Calculated properties

clean Ru(0001) versus NH$_2$/NH$_3$-terminated AlN(0001) (3:1 ratio, all topmost Al atoms capped), initial uptake of tricarbonyl(trimethylenemethane)ruthenium after the inhibitor 3-hexyne (100 Pa; a full layer wherever it stays), precursor supplied at 10 Pa
functional: transition-state theory on rev-vdW-DF2//r2SCAN+rVV10 (no better than guessing on published processes)
remark: this method missed its lab check on sticking probabilities; first steps on ideal surfaces, not a film's selectivity; this approach missed its lab check on selectivity; uptake on AlN may be too low; uptake on Ru(0001) is rough
log10 of the uptake rate on Ru(0001) over that on AlN (150 °C): -4.7
log10 of the uptake rate on Ru(0001) over that on AlN (250 °C): -4.1
log10 of the uptake rate on Ru(0001) over that on AlN (350 °C): -3.6